Calculated properties

Within HISS, a C vacancy with added 3 H near the interface of SiO2 on the polar faces of 4H-SiC (3.8 Å into the 4H-SiC from interface 1, the Si face, (0001), of 4H-SiC against SiO2) (remark: one site in one model; not checked against measurements) is found to have a binding energy (positive if bound) relative to 3 free H atoms (Fermi level at the CBM of 4H-SiC) of 6.84 eV.